{"compound": "LaZnAsSe", "space_group": "R-3m", "method": "r²SCAN+rVV10", "absolute value of the nuclear quadrupole coupling constant of zinc [MHz]": 2.85, "frequency of the uppermost Zn NQR line [MHz]": 0.855, "EFG tensor eigenvalue V_zz for As [×10²¹ V/m²]": -6.68, "quadrupole asymmetry parameter for arsenic": 0.00, "absolute value of the nuclear quadrupole coupling constant of arsenic [MHz]": 50.2, "frequency of the uppermost As NQR line [MHz]": 25.1}